MoI4* on NH-precovered Mo(110), 10.7 NH nm⁻², slab area 1.12 × 10⁻¹⁴ cm² per cell; rev-vdW-DF2 (remark: the layer rearranges into a higher form than its reference, and a lower one may exist); shortest bond from adsorbate Mo to surface Mo 2.62 Å; shortest I–Mo bond length between adsorbate and surface 2.80 Å; d_max(Mo-I) within the adsorbate 2.94 Å